Simulation summary

amorphous InGaZnO4 of low density (5.24 g/cm³), O atom (bonded to 2 Ga and 2 Zn at 1.89 to 2.10 Å), defect-free, quenched sample 2 / HSE06 on r²SCAN geometries (remark: such values missed their lab check; a learned potential made the glass) / NQCC C_Q for ¹⁷O -3.17 MHz
amorphous SiO2 with 4.1 OH per nm², etch step (*O)2SiF2 + H2O(g) → (*O)SiF2(OH) + *OH (H2O breaking the Si-O back bond; once the site has reacted with 1 HF), at a site where one Si atom starts bonded to F at 1.57, F at 1.57, O at 1.61, O at 1.61 Å, 1.45 nm² cell / rev-vdW-DF2//r²SCAN+rVV10 (remark: not checked against measurements; one patch of a glass that a learned potential made; one site of one small amorphous model; the surface is metastable, as it has a lower form) / adsorption energy of the reactant in the initial state, negative when bound -0.75 eV / E(product) − E(separated reactants) -0.36 eV / minimum ΔE<sub>rxn</sub> over the sites sampled (separated reactants → product) -0.58 eV